Crystal, Case, Method, High-frequency dielectric constant ε∞
1:2 ordered perovskite Ba3MgTa2O9, geometry: r2SCAN, r²SCAN with independent particles and HSE06's gap, 4.14